First-principles data

We ran HSE06 on V_In with added H near the a-HfO2/a-In2O3 interface (depth in a-In2O3 = 0.8 Å, relative to interface 1) (remark: one site in one model; a metastable level; the glass itself may hold the carrier; this method missed its lab check) and found that its (0/-1) charge transition level above the a-In2O3 VBM is 1.50 eV and its (-1/-2) charge transition level above the a-In2O3 VBM is 1.13 eV.